Computed values

Within DFT-PBE, VAu4Zn9 (C2/m) is found to have a net magnetic moment μ of 0.1 μ_B/atom. monoclinic Co<sub>2</sub>Pt<sub>2</sub>SiGe (Pm, monoclinic) was studied in vdW-DF-cx, where its net magnetic moment μ equals 0.2 μ_B/atom. Within DFT-r2SCAN, ScNiSb (F-43m) (on the lattice of LuNiSb) is found to have a net magnetic moment μ of 0.0 μ_B/atom. monoclinic NiRhCl<sub>6</sub> (C2, monoclinic) was studied in DFT (LDA), where its net magnetic moment μ equals 0.1 μ_B/atom. Within DFT-PBE, Mn2Pt2GaBi (R3m) (spins alternating (10-10) planes) is found to have a net magnetic moment μ of 0.0 μ_B/atom. monoclinic ordered Co<sub>2</sub>Ge<sub>0.5</sub>Si<sub>0.5</sub> (C2/m, monoclinic) (on the lattice of Pt4GeSi) was studied in DFT-r2SCAN, where its net magnetic moment μ equals 0.9 μ_B/atom. Within DFT (LDA), tetragonal ZrFeAuIn (P4mm, tetragonal) is found to have a net magnetic moment μ of 0.3 μ_B/atom. Co2PtAl4 (Cm) was studied in DFT-PBEsol, where its net magnetic moment μ equals 0.0 μ_B/atom.